Q: What does DFT-r2SCAN give for Ti3FeCo2 (P4/mmm)?
A: The absorption of a small sphere in water (400 to 700 nm) is 8.6 μm²/μm³ and the absorption of a small sphere in water (700 to 1350 nm) is 5.0 μm²/μm³.

Q: What does DFT-r2SCAN give for La5Sc (Cmmm)?
A: The electrons per atom (filled shells, La 5d) is 2.4, the band centre from the Fermi level (filled shells, La 5d) is -0.97 eV, the electrons per atom (filled shells, La 4f) is 0.1, the band centre from the Fermi level (filled shells, La 4f) is -0.61 eV, the electrons per atom (filled shells, Sc 3d) is 1.5 and the band centre from the Fermi level (filled shells, Sc 3d) is -0.74 eV.

Task: estimate the DFT-r2SCAN result for NiPd3Pt12 (P4/mmm).
Answer: volume 14.9 Å³/atom

Task: estimate the DFT-r2SCAN result for Au2Al2Sn (P63/mmc).
Answer: resistivity times mean free path along worst axis 39.2 ×10⁻¹⁶ Ω m²